Simulation summary

We ran DFT-r2SCAN on an O–O defect pair (O(i)–O(i)) in bixbyite indium(III) oxide (charge -2, atom: In with 7 O at 2.14 to 2.27 Å, 2.1 Å from the defect) and found that its ground-state q_Bader(In) is 1.97 e and its Δq_Bader(In) relative to the pristine bulk is 0.04 e.

When an As self-interstitial (As(i)) in CuAu-type In0.5Ga0.5As (q = +1, mostly random alloy modeled by alternating In/Ga (001) layers) is calculated with DFT-r2SCAN, the QTAIM charge of a single In atom 3.7 Å away from the defect centre is 0.74 e, the q_Bader(In) averaged over 2 atoms 4.1 Å from the defect center is 0.70 e, the QTAIM charge of a single Ga atom 4.2 Å away from the defect centre is 0.69 e, the q_Bader(In) averaged over 2 atoms 4.3 Å from the defect center is 0.71 e, the QTAIM charge of a single Ga atom 4.4 Å away from the defect centre is 0.68 e and the q_Bader(In) averaged over 2 atoms 4.5 Å from the defect center is 0.71 e.